- α-cristobalite SiO2(101) with 4.9 single silanols per nm², band of the twist of CH2 bonded to C and Ru (mixed with the rock of CH2 bonded to C and Ru; 2 modes per cell) at the reacting site after the step O-H* + Ru(EtCp)(dmpd) → O-Ru(dmpd)* + EtCpH (dmpd = 2,4-dimethylpentadienyl), 1.6 nm² cell: PBEsol (remark: not checked against measurements; the product may have lower forms) IR band intensity per simulation cell (electric field along the surface normal) 0.7 km/mol
- bare Ru(0001) surface, band of the in-plane vibration of H bonded to three Ru (2 modes per cell) at the reacting site after the step Et* → CH2=CH2* + H* (earlier: Et is adsorbed alone), 1.0 nm² cell: rev-vdW-DF2 (remark: not checked against measurements; the product may have lower forms) IR band intensity per simulation cell (electric field along the surface normal) 0.4 km/mol
- β-Si3N4(0001) surface terminated with 6.0 NH2 and 6.0 NH per nm², band of the antisymmetric N-H stretch of weakly hydrogen-bonded NH2 bonded to Hf and Si (the higher in wavenumber of 2 such; one mode per cell) at the reacting site before the step N-HfCl(NH2)2* + NH3 → N-Hf(NH2)3* + HCl (earlier: HfCl4 binds at N-H and loses Cl as HCl, then NH3 replaces the grafted group's Cl with NH2, releasing HCl (twice)), 1.5 nm² cell: r²SCAN+rVV10 (remark: not checked against measurements) IR band intensity per simulation cell (electric field along the surface normal) 6.0 km/mol
- 2×1-reconstructed (100) face of silicon with each row consisting of identically oriented NH2–Si–Si–H dimers, band of the wag of NH2 bonded to Si (2 modes per cell) at the reacting site before the step N-H* + Hf(NEtMe)4 → N-Hf(NEtMe)3* + HNEtMe, 1.2 nm² cell: rev-vdW-DF2 (remark: not checked against measurements) IR band intensity per simulation cell (electric field along the surface normal) 97 km/mol
- amorphous InGaZnO4 with no adsorbates, band of the rock of CH3 bonded to two Zn (the higher in wavenumber of 2 such; one mode per cell) at the reacting site after the step AlMe2* → AlMe* + Me* (earlier: AlMe3 monomer dissociates at its bond to Me), 1.2 nm² cell: PBEsol (remark: not checked against measurements; one small patch, and a learned potential made the glass; the product may have lower forms; rough, from few k-points) integrated IR absorption intensity per cell, summed over both in-plane polarisations 140 km/mol
- hydroxyl-covered (0001) face of alpha-Al2O3 with 15.3 bridged OH groups/nm², band of the Al-O stretch of OH bonded to two Al and Hf (mixed with the Hf-O stretch of OH bonded to Hf; one mode per cell) at the reacting site after the step O-HfCl3* + H2O → O-HfCl2(OH)* + HCl (earlier: HfCl4 binds at O-H and loses Cl as HCl), 1.4 nm² cell: r²SCAN+rVV10 (remark: not checked against measurements; the product may have lower forms; less sure, as it couples to atoms that were held) IR band intensity per simulation cell (electric field along the surface normal) 0.1 km/mol